First-principles data

Within optB88-vdW//rev-vdW-DF2, an adlayer of dmpd on Ru(10-11) (1.59 nm² cell, dmpd: 2,4-dimethylpentadienyl) (remark: not checked against measurements) is found to have an average formation energy per adsorbed species at 0.6 per square nanometre, relative to CH₄ and H₂ in the gas phase of 3.84 eV, an average formation energy per adsorbed species at 1.3 per square nanometre, relative to CH₄ and H₂ in the gas phase of 3.91 eV, an average formation energy per adsorbed species at 1.9 per square nanometre, relative to CH₄ and H₂ in the gas phase of 4.09 eV and an average formation energy per adsorbed species at 2.5 per square nanometre, relative to CH₄ and H₂ in the gas phase of 4.32 eV.
Within optB88-vdW//rev-vdW-DF2, an adlayer of atomic Br on Si-terminated Mo5Si3(110) (1.01 nm² cell) (remark: not checked against measurements) is found to have a ΔE_f per adsorbate at 8.0 nm^-2 vs. Br₂(g), mean of -1.66 eV and a ΔE_f per adsorbate at 9.0 nm^-2 vs. Br₂(g), mean of -1.50 eV.
F/NiSi₂(111) adlayer system with atomic F on the Si termination (slab area 1.15 × 10⁻¹⁴ cm² per cell) was studied in rev-vdW-DF2 (remark: not checked against measurements; the surface itself rearranges; may be far too high, as forms that rebuild the surface were set aside), where its ΔE_f per adsorbate at 10.4 nm^-2 vs. F₂(g), mean equals -3.90 eV, its ΔE_f per adsorbate at 13.0 nm^-2 vs. F₂(g), mean equals -3.85 eV, its ΔE_f per adsorbate at 16.5 nm^-2 vs. F₂(g), mean equals -3.79 eV, its ΔE_f per adsorbate at 17.4 nm^-2 vs. F₂(g), mean equals -3.76 eV and its ΔE_f per adsorbate at 18.2 nm^-2 vs. F₂(g), mean equals -3.76 eV.
atomic N adlayer on Si-terminated C54-TiSi₂(111) (slab area 1.36 × 10⁻¹⁴ cm² per cell) was studied in rev-vdW-DF2 (remark: not checked against measurements; the surface itself rearranges), where its ΔE_f per adsorbate at 17.6 nm^-2 vs. N₂(g), mean equals -1.21 eV and its ΔE_f per adsorbate at 20.6 nm^-2 vs. N₂(g), mean equals -1.22 eV.
adsorbed N atoms on the Si-terminated PtSi(011) facet (b < a < c setting) (slab area 1.58 × 10⁻¹⁴ cm² per cell) was studied in RPBE//rev-vdW-DF2 (remark: not checked against measurements; the surface itself rearranges; may be far too high, as forms that rebuild the surface were set aside), where its ΔE_f per adsorbate at 0.6 nm^-2 vs. N₂(g), mean equals 0.95 eV.
Co/Si-terminated CoSi₂(110) with an adlayer of H atoms (slab area 1.21 × 10⁻¹⁴ cm² per cell) was studied in rev-vdW-DF2 (remark: not checked against measurements), where its ΔE_f per adsorbate at 17.3 nm^-2 vs. H₂(g), mean equals -0.22 eV and its ΔE_f per adsorbate at 19.8 nm^-2 vs. H₂(g), mean equals -0.14 eV.
Within optB88-vdW//rev-vdW-DF2, an adlayer of atomic B on Mo(111) (1.2 nm² cell) is found to have an average formation energy per adsorbed species at 0.8 per square nanometre, relative to BH₃ and H₂ in the gas phase of -1.03 eV, an average formation energy per adsorbed species at 2.5 per square nanometre, relative to BH₃ and H₂ in the gas phase of -1.73 eV, an average formation energy per adsorbed species at 8.3 per square nanometre, relative to BH₃ and H₂ in the gas phase of -1.61 eV, an average formation energy per adsorbed species at 11.6 per square nanometre, relative to BH₃ and H₂ in the gas phase of -1.59 eV, an average formation energy per adsorbed species at 17.5 per square nanometre, relative to BH₃ and H₂ in the gas phase of -1.49 eV and an average formation energy per adsorbed species at 23.3 per square nanometre, relative to BH₃ and H₂ in the gas phase of -1.43 eV.
Within r2SCAN+rVV10//rev-vdW-DF2, Al/Ru-terminated RuAl(110) with an adlayer of Cl atoms (slab area 1.01 × 10⁻¹⁴ cm² per cell) (remark: not checked against measurements; a forced packing, past saturation; the slab's lower magnetic state isn't used) is found to have a ΔE_f per adsorbate at 15.8 nm^-2 vs. Cl₂(g), mean of -1.06 eV.
an adlayer of TaCp on Si-terminated TaSi2(10-12) (slab area 1.53 × 10⁻¹⁴ cm² per cell) was studied in optB88-vdW//rev-vdW-DF2 (remark: not checked against measurements; the surface itself rearranges; a forced packing, past saturation), where its adlayer formation energy per adsorbate at 4.6/nm², with bulk Ta, gaseous CH₄ and gaseous H₂ as reference states equals 4.93 eV and its adlayer formation energy per adsorbate at 5.2/nm², with bulk Ta, gaseous CH₄ and gaseous H₂ as reference states equals 5.67 eV.
Within RPBE//rev-vdW-DF2, NH₂ adsorbed on Ni/Si-terminated NiSi(111) (slab area 1.16 × 10⁻¹⁴ cm² per cell) (remark: not checked against measurements) is found to have an average formation energy per adsorbed species at 0.9 per square nanometre, relative to NH₃ and H₂ in the gas phase of -0.68 eV, an average formation energy per adsorbed species at 3.5 per square nanometre, relative to NH₃ and H₂ in the gas phase of -0.60 eV, an average formation energy per adsorbed species at 5.2 per square nanometre, relative to NH₃ and H₂ in the gas phase of -0.51 eV, an average formation energy per adsorbed species at 6.9 per square nanometre, relative to NH₃ and H₂ in the gas phase of -0.30 eV, an average formation energy per adsorbed species at 8.6 per square nanometre, relative to NH₃ and H₂ in the gas phase of -0.17 eV and an average formation energy per adsorbed species at 10.4 per square nanometre, relative to NH₃ and H₂ in the gas phase of -0.07 eV.
Within rev-vdW-DF2, C/Rh(111) adlayer system with atomic C (slab area 1.01 × 10⁻¹⁴ cm² per cell) is found to have an average formation energy per adsorbed species at 11.9 per square nanometre, relative to CH₄ and H₂ in the gas phase of 2.48 eV.
an adlayer of atomic Cl on Co(0001) (0.85 nm² cell) was studied in rev-vdW-DF2 (remark: not checked against measurements), where its ΔE_f per adsorbate at 1.2 nm^-2 vs. Cl₂(g), mean equals -2.37 eV, its ΔE_f per adsorbate at 2.4 nm^-2 vs. Cl₂(g), mean equals -2.38 eV, its ΔE_f per adsorbate at 4.7 nm^-2 vs. Cl₂(g), mean equals -2.36 eV, its ΔE_f per adsorbate at 5.9 nm^-2 vs. Cl₂(g), mean equals -2.33 eV, its ΔE_f per adsorbate at 7.1 nm^-2 vs. Cl₂(g), mean equals -2.28 eV and its ΔE_f per adsorbate at 8.2 nm^-2 vs. Cl₂(g), mean equals -2.20 eV.
Within optB88-vdW//rev-vdW-DF2, an adsorbed CN layer on the Si-terminated (210) surface of HfSi (lattice constants b < c < a) (slab area 1.07 × 10⁻¹⁴ cm² per cell) (remark: not checked against measurements; at best metastable in rev-vdW-DF2; lies above a mixture of thinner and denser layers in rev-vdW-DF2) is found to have an adlayer formation energy per adsorbate at 8.4 nm⁻², from CH₄(g), NH₃(g) and H₂(g) of 2.39 eV.
an adlayer of atomic Br on Si-terminated Mo3Si(110) (1.35 nm² cell) was studied in r2SCAN+rVV10//rev-vdW-DF2 (remark: not checked against measurements; the surface itself rearranges; at best metastable in rev-vdW-DF2), where its ΔE_f per adsorbate at 11.1 nm^-2 vs. Br₂(g), mean equals -1.14 eV.
Within RPBE//rev-vdW-DF2, C5H5 adsorbed on Ir(211) (slab area 1.82 × 10⁻¹⁴ cm² per cell) (remark: not checked against measurements) is found to have an average formation energy per adsorbed species at 3.8 per square nanometre, relative to CH₄ and H₂ in the gas phase of 6.41 eV.
an adlayer of Cp on Si-terminated tetragonal MoSi2(112) (slab area 1.24 × 10⁻¹⁴ cm² per cell) was studied in optB88-vdW//rev-vdW-DF2 (remark: not checked against measurements), where its average formation energy per adsorbed species at 0.8 per square nanometre, relative to CH₄ and H₂ in the gas phase equals 4.93 eV, its average formation energy per adsorbed species at 1.6 per square nanometre, relative to CH₄ and H₂ in the gas phase equals 4.98 eV, its average formation energy per adsorbed species at 2.4 per square nanometre, relative to CH₄ and H₂ in the gas phase equals 5.02 eV, its average formation energy per adsorbed species at 3.2 per square nanometre, relative to CH₄ and H₂ in the gas phase equals 4.99 eV, its average formation energy per adsorbed species at 4.0 per square nanometre, relative to CH₄ and H₂ in the gas phase equals 5.11 eV and its average formation energy per adsorbed species at 4.8 per square nanometre, relative to CH₄ and H₂ in the gas phase equals 5.34 eV.
Within r2SCAN+rVV10//rev-vdW-DF2, an acetylacetonate (acac) adlayer on Al/Sc-terminated Al₃Sc(111) (2.03 nm² cell, acac: acetylacetonate) (remark: not checked against measurements) is found to have an adlayer formation energy per adsorbate at 3.9 nm⁻², from CH₄(g), H₂O(g) and H₂(g) of 4.24 eV.
Within optB88-vdW//rev-vdW-DF2, a CH₃C overlayer on the Si-terminated (011) face of IrSi (b < a < c axis setting) (slab area 1.57 × 10⁻¹⁴ cm² per cell) (remark: not checked against measurements; the surface itself rearranges; lies above a mixture of thinner and denser layers in rev-vdW-DF2) is found to have an average formation energy per adsorbed species at 8.3 per square nanometre, relative to CH₄ and H₂ in the gas phase of 2.45 eV.
Within r2SCAN+rVV10//rev-vdW-DF2, NH/δ-Ni₂Si(100), Ni-terminated surface (lattice constants c > a > b) (slab area 1.05 × 10⁻¹⁴ cm² per cell) (remark: not checked against measurements; the surface itself rearranges; lies above a mixture of thinner and denser layers in rev-vdW-DF2) is found to have an average formation energy per adsorbed species at 9.6 per square nanometre, relative to NH₃ and H₂ in the gas phase of 0.33 eV.
Within r2SCAN+rVV10//rev-vdW-DF2, an adlayer of atomic N on Ni(111) (0.85 nm² cell) (remark: not checked against measurements; the surface itself rearranges; at best metastable in rev-vdW-DF2) is found to have a ΔE_f per adsorbate at 14.2 nm^-2 vs. N₂(g), mean of 0.32 eV.
a CH₃O adsorbate layer on the Al-terminated (110) surface of γ-TiAl (slab area 1.37 × 10⁻¹⁴ cm² per cell) was studied in rev-vdW-DF2 (remark: not checked against measurements; at best metastable in rev-vdW-DF2; may be far too high, as forms that rebuild the surface were set aside), where its adlayer formation energy per adsorbate at 17.5 nm⁻², from CH₄(g), H₂O(g) and H₂(g) equals 1.48 eV.
OH adsorbed on N/Ti-terminated TiN(100) (slab area 1.07 × 10⁻¹⁴ cm² per cell) was studied in optB88-vdW//rev-vdW-DF2 (remark: not checked against measurements), where its average formation energy per adsorbed species at 12.1 per square nanometre, relative to H₂O and H₂ in the gas phase equals -0.99 eV.
an adlayer of CH3C on Hf/N-terminated HfN(100) (1.03 nm² cell) was studied in optB88-vdW//rev-vdW-DF2 (remark: not checked against measurements; the program warned about an electronic state), where its average formation energy per adsorbed species at 1.0 per square nanometre, relative to CH₄ and H₂ in the gas phase equals 2.72 eV, its average formation energy per adsorbed species at 1.9 per square nanometre, relative to CH₄ and H₂ in the gas phase equals 2.69 eV, its average formation energy per adsorbed species at 2.9 per square nanometre, relative to CH₄ and H₂ in the gas phase equals 2.67 eV, its average formation energy per adsorbed species at 3.9 per square nanometre, relative to CH₄ and H₂ in the gas phase equals 2.66 eV, its average formation energy per adsorbed species at 4.9 per square nanometre, relative to CH₄ and H₂ in the gas phase equals 2.70 eV and its average formation energy per adsorbed species at 5.8 per square nanometre, relative to CH₄ and H₂ in the gas phase equals 2.73 eV.
an adlayer of atomic Si on Cu(111) (0.9 nm² cell) was studied in RPBE//rev-vdW-DF2 (remark: lies above a mixture of thinner and denser layers in rev-vdW-DF2), where its average formation energy per adsorbed species at 4.4 per square nanometre, relative to SiH₄ and H₂ in the gas phase equals 0.10 eV, its average formation energy per adsorbed species at 6.7 per square nanometre, relative to SiH₄ and H₂ in the gas phase equals 0.08 eV, its average formation energy per adsorbed species at 8.9 per square nanometre, relative to SiH₄ and H₂ in the gas phase equals 0.01 eV and its average formation energy per adsorbed species at 11.1 per square nanometre, relative to SiH₄ and H₂ in the gas phase equals -0.06 eV.